Simulation summary

[r²SCAN ΔSCF on r²SCAN+rVV10 geometries] dehydrated amorphous SiO₂ with strained, exposed Si sites and 1.4 free OH/nm², C atom (bonded to 3 H and N; one of 2 alike) of intact adsorbed SiMe3(NMe2), surface concentration Γ = 0.69 nm⁻² (remark: not checked against measurements; one small patch, and a learned potential made the glass; the surface is metastable, as it has a lower form): C 1s CLS (reference: C bonded to 3 H and 1 N in gaseous TMSDMA) = 0.77 eV, C 1s BE shift (initial-state only, vs. C bound to 3 H and N in TMSDMA gas) = 1.60 eV, final-state contribution to the C 1s core-level shift relative to C bonded to 3 H and N in gas-phase SiMe3(NMe2) = -0.83 eV
[r²SCAN ΔSCF on r²SCAN+rVV10 geometries] bare Ru(0001), C atom (bonded to 3 H and N; one of 6 alike) of intact adsorbed ZrCp(NMe2)3, coverage 0.99 per nm² (remark: not checked against measurements): C 1s binding energy plus the adsorbate-free surface's work function, minus the 1s binding energy of C bonded to 3 H and N in gas-phase ZrCp(NMe2)3 = -0.16 eV, initial-state part of the C 1s shift (relative to C bonded to 3 H and N in gaseous ZrCp(NMe2)3, after adding the adsorbate-free surface's work function) = 2.48 eV, final-state (screening) part of the C 1s shift (relative to C bonded to 3 H and N in gaseous ZrCp(NMe2)3, after adding the adsorbate-free surface's work function) = -2.64 eV
[PBEsol ΔSCF on r²SCAN+rVV10 geometries] clean α-Al₂O₃(0001), C atom (bonded to H and 3 F) of intact adsorbed CHF3, surface concentration Γ = 0.73 nm⁻² (remark: not checked against measurements; less sure, as electrons probably drifted into a level that the hole pulls down): C 1s core-level shift relative to C bonded to H and 3 F in gas-phase CHF₃ = -0.98 eV
[HSE06 ΔSCF on r²SCAN+rVV10 geometries] monoclinic HfO₂(1̄11) fluorinated to 18.3 F atoms/nm², C atom (bonded to H and 2 C; one of 5 alike) of intact adsorbed aniline, surface concentration Γ = 0.76 nm⁻² (remark: not checked against measurements; the surface is metastable, as it has a lower form; a bond of the surface opens): core-level C 1s binding-energy shift (relative to C bonded to H and 2 C in gaseous aniline, 1.39 and 1.40 Å from its heavy neighbours) = 0.95 eV
[PBEsol ΔSCF on r²SCAN+rVV10 geometries] InGaZnO₄ (amorphous, bare surface), C atom (bonded to 4 C) of intact adsorbed dicobalt hexacarbonyl tert-butylacetylene, surface concentration Γ = 0.86 nm⁻² (remark: not checked against measurements; one small patch, and a learned potential made the glass): core-level C 1s binding-energy shift (relative to C bonded to 4 C in gaseous CCTBA) = -0.33 eV
[r²SCAN ΔSCF on r²SCAN+rVV10 geometries] bare Ir(111) surface, C atom (bonded to O and 2 C, and to Ir of the surface; C-O 1.40 Å, C-C 1.44 to 1.52 Å, C-surface Ir 2.12 Å) of intact adsorbed hexafluoroacetylacetone (enol), surface concentration Γ = 0.98 nm⁻² (remark: not checked against measurements): core-level C 1s binding-energy shift (relative to C bonded to O and 2 C in gaseous Hhfac, 1.31, 1.36 and 1.52 Å from its heavy neighbours, after adding the adsorbate-free surface's work function) = -2.76 eV, initial-state part of the C 1s shift (relative to C bonded to O and 2 C in gaseous Hhfac, 1.31, 1.36 and 1.52 Å from its heavy neighbours, after adding the adsorbate-free surface's work function) = 0.13 eV, final-state (screening) part of the C 1s shift (relative to C bonded to O and 2 C in gaseous Hhfac, 1.31, 1.36 and 1.52 Å from its heavy neighbours, after adding the adsorbate-free surface's work function) = -2.89 eV
[PBEsol ΔSCF on r²SCAN+rVV10 geometries] (110) surface of molybdenum with a 2×1 superstructure of oxygen in threefold hollows at half-monolayer coverage, C atom (in C5HF6O2; bonded to H and 2 C) of reacted hexafluoroacetylacetone (enol) (split into C5HF6O2 (on Mo) and H (on O)), surface concentration Γ = 0.89 nm⁻² (remark: not checked against measurements; other products may be lower): core-level C 1s binding-energy shift (relative to C bonded to H and 2 C in gaseous Hhfac, after adding the adsorbate-free surface's work function) = -2.41 eV
[r²SCAN ΔSCF on r²SCAN+rVV10 geometries] Si(100)-(2×1), with one H on each dimer atom, C atom (in C2H4O2; bonded to 3 H and C) of reacted acetic acid (inserted into a surface Si-Si bond), coverage 0.85 per nm² (remark: not checked against measurements; other products may be lower): C 1s core-electron binding energy shift (ΔCEBE) relative to C bound to 3 H and C in an isolated AcOH molecule = -1.88 eV, ΔBE_initial-state(C 1s) vs. C bonded to 3 H and C in AcOH(g) = -0.02 eV, core-hole screening contribution to the C 1s binding energy shift with respect to C bound to 3 H and another C in gaseous AcOH = -1.86 eV
[HSE06 ΔSCF] SiO2 on 4H-SiC(11-20), C atom (bonded to 1 O at 1.47 Å and 3 Si at 1.88 to 1.93 Å; 0.6 Å into the 4H-SiC from the interface) in a stack (remark: atoms' shifts narrowly missed their lab check; one small model of the interface): C 1s core-level shift with respect to the mean binding energy in the 4H-SiC interior = 1.65 eV